DFT results

one F atom replacing one O atom in amorphous In-Ga-Zn oxide (In:Ga:Zn atomic ratio 10:1:1), at the oxygen site bound to gallium at 1.86 and 1.87 Å and to zinc at 1.97 Å before defect formation / HSE06 hybrid DFT (remark: a learned potential made the glass; not checked against measurements; one site in one model) / incorporation energy of ½F2 into the O vacancy (initial charge 0, final charge +1, Fermi energy at the CBM, negative if exothermic) -5.35 eV / incorporation energy of ½F2 into the O vacancy (initial charge +2, final charge +1, Fermi energy at the CBM, negative if exothermic) -3.45 eV